Calculated properties

| Crystal | Space group | System | Functional | Result |
|---|---|---|---|---|
| CdIn2GeO6 | R3, #146 | - | DFT (PBEsol) | C33 211.0 GPa; C44 48.00 GPa; Poisson's ratio (Hill) 0.341; polycrystalline longitudinal sound velocity 5.821 km/s; polycrystalline transverse sound velocity 2.860 km/s; Debye temperature from elastic wave velocities 417.7 K |
| Ta5Rh2 | I4/mmm | - | DFT (PBEsol) | C33 289.9 GPa; C44 80.23 GPa; Poisson's ratio (Hill) 0.354; polycrystalline longitudinal sound velocity 4.453 km/s; polycrystalline transverse sound velocity 2.115 km/s; Debye temperature from elastic wave velocities 277.7 K |
| HfZr2MoN4 | P-6m2, #187 | - | DFT (PBEsol) | C33 525.8 GPa; C44 102.2 GPa; Poisson's ratio (Hill) 0.311; polycrystalline longitudinal sound velocity 6.873 km/s; polycrystalline transverse sound velocity 3.598 km/s; Debye temperature from elastic wave velocities 536.4 K |
| NaLiCo2O4 | R-3m | 1 + 1 superlattice | DFT (PBEsol) | C33 225.2 GPa; C44 65.60 GPa; Poisson's ratio (Hill) 0.256; polycrystalline longitudinal sound velocity 7.323 km/s; polycrystalline transverse sound velocity 4.194 km/s; Debye temperature from elastic wave velocities 677.7 K |
| In3BN2P2 | P-4m2 | - | DFT (PBEsol) | C33 185.8 GPa; C44 71.73 GPa; Poisson's ratio (Hill) 0.320; Vickers hardness (empirical model) 7.136 GPa; polycrystalline longitudinal sound velocity 5.658 km/s; polycrystalline transverse sound velocity 2.910 km/s |
| YScSb | P4/nmm, #129 | - | HSE06 hybrid DFT | C33 163.8 GPa; C44 43.24 GPa; Poisson's ratio (Hill) 0.237; polycrystalline longitudinal sound velocity 5.002 km/s; polycrystalline transverse sound velocity 2.938 km/s; Debye temperature from elastic wave velocities 329.6 K |
| AuCu4 | I4/m, #87 | - | DFT (PBEsol) | C33 197.9 GPa; C44 73.36 GPa; Poisson's ratio (Hill) 0.377; polycrystalline longitudinal sound velocity 4.388 km/s; polycrystalline transverse sound velocity 1.948 km/s; Debye temperature from elastic wave velocities 281.7 K |
| SrMgAu2Ga2 | P-3m1 | - | DFT (PBEsol) | C33 92.82 GPa; C44 23.97 GPa; Poisson's ratio (Hill) 0.296; polycrystalline longitudinal sound velocity 3.658 km/s; polycrystalline transverse sound velocity 1.970 km/s; Debye temperature from elastic wave velocities 237.4 K |
| GaAlNP | P-4m2, #115 | - | DFT (PBEsol) | C33 167.3 GPa; C44 83.40 GPa; Poisson's ratio (Hill) 0.280; Vickers hardness (empirical model) 9.527 GPa; polycrystalline longitudinal sound velocity 7.268 km/s; polycrystalline transverse sound velocity 4.021 km/s |
| KIrSe2 | P-3m1, #164 | - | PBEsol0 | C33 94.13 GPa; C44 31.07 GPa; Poisson's ratio (Hill) 0.263; polycrystalline longitudinal sound velocity 4.104 km/s; polycrystalline transverse sound velocity 2.327 km/s; Debye temperature from elastic wave velocities 273.2 K |
| Sn4S3Se3Te2 | P3m1, #156 | - | r²SCAN+rVV10 | C33 28.13 GPa; C44 10.52 GPa; Poisson's ratio (Hill) 0.269 |
| TiPt2S3Se3 | P3m1 | - | rVV10 | C33 35.48 GPa; C44 20.06 GPa; Poisson's ratio (Hill) 0.244 |